Computed values

formula & case & functional & remark & ΔVL on adsorption with respect to the adsorbate-free substrate [eV] \\
\hline
amorphous SiO$_{2}$ after drying, with 1.4 free OH/nm² and exposed, strained Si centers & intact adsorbed acetic acid, surface concentration Γ = 0.69 nm⁻² & r2SCAN on r2SCAN+rVV10 geometries & one small patch, and a learned potential made the glass; the surface is metastable, as it has a lower form; at best metastable, as a reacted form is lower & -0.86 \\
a-HfO$_{2}$ with OH coverage of 6.7 nm⁻² & intact adsorbed GaEt3, surface concentration Γ = 0.84 nm⁻² & r2SCAN on r2SCAN+rVV10 geometries & one small patch, and a learned potential made the glass & 0.51 \\
pristine MgO (100) facet & reacted acetic acid (split into C2H3O2 (on Mg) and H (on O)), surface concentration Γ = 0.71 nm⁻² & r2SCAN on r2SCAN+rVV10 geometries & other products may be lower & 0.17 \\
(0001)-oriented wurtzite-phase ZnO, surface-hydroxylated to 5.6 bridging OH groups/nm² & adsorbed product of the step O-H* + GaEt3 → O-GaEt2* + C2H6, surface concentration Γ = 0.92 nm⁻² & r2SCAN on r2SCAN+rVV10 geometries & the slab has an unscreened polarization field; the product may have lower forms & 1.05 \\
bare (100)-oriented silicon surface with asymmetric dimers in a primitive (2×2) pattern & reacted SiH3(NMe2) (split into SiH3 (on Si) and C2H6N (on Si)), surface concentration Γ = 0.85 nm⁻² & r2SCAN on r2SCAN+rVV10 geometries & other products may be lower & -0.41 \\
clean hexagonal La$_{2}$O$_{3}$(0001) & reacted MeOH (split into CH3O (on La) and H (on La and O)), surface concentration Γ = 0.83 nm⁻² & r2SCAN on r2SCAN+rVV10 geometries & other products may be lower & -0.10 \\
a-InGaZnO$_{4}$ with OH coverage of 6.9 nm⁻² & adsorbed product of the step O-H* + O-MoO2Cl* → (O)2MoO2* + HCl (earlier: MoO2Cl2 binds at O-H and loses Cl as HCl), surface concentration Γ = 0.86 nm⁻² & r2SCAN on r2SCAN+rVV10 geometries & one small patch, and a learned potential made the glass; the surface is metastable, as it has a lower form; the product may have lower forms & 0.65 \\
a-Al$_{2}$O$_{3}$ with OH coverage of 7.2 nm⁻² & reacted SiMe3Cl (split into C3H9Si (on O) and Cl (with no bond to the surface)), surface concentration Γ = 0.90 nm⁻² & r2SCAN on r2SCAN+rVV10 geometries & one small patch, and a learned potential made the glass; the surface is metastable, as it has a lower form; other products may be lower & -0.07 \\
(0001) face of beta-Si$_{3}$N$_{4}$ bearing 6.0 NH$_{2}$ and 6.0 NH species per square nanometre & adsorbed product of the step N-H* + N-HfCl3* → (N)2HfCl2* + HCl (earlier: HfCl4 binds at N-H and loses Cl as HCl), surface concentration Γ = 0.67 nm⁻² & r2SCAN on r2SCAN+rVV10 geometries & the product may have lower forms & 1.18 \\
bare Ge(100), with buckled dimers (p(2×2)) & reacted trisilylamine (split into H8NSi3 (on Ge) and H (on Ge)), coverage 0.78 per nm² & r2SCAN on r2SCAN+rVV10 geometries & other products may be lower & -0.44 \\
monoclinic ZrO$_{2}$(-111) hydroxylated to 4.5 bridged OH groups/nm² & adsorbed product of the step O-H* + Zr(NMe2)4 → O-Zr(NMe2)3* + HNMe2, surface concentration Γ = 0.75 nm⁻² & r2SCAN on r2SCAN+rVV10 geometries & the product may have lower forms & -0.30 \\
bare AlN(10-10) & intact adsorbed HCOOH, coverage 1.08 per nm² & r2SCAN on r2SCAN+rVV10 geometries & at best metastable, as a reacted form is lower & 0.82 \\